1. amorphous InGaZnO4, Zn atom (bonded to 4 O at 1.89 to 2.07 Å), non-defective cell, melt-quench realization 3: r²SCAN (remark: such values missed their lab check; a learned potential made the glass) C_Q (e²qQ/h) of ⁶⁷Zn -24.5 MHz, EFG asymmetry parameter η 0.47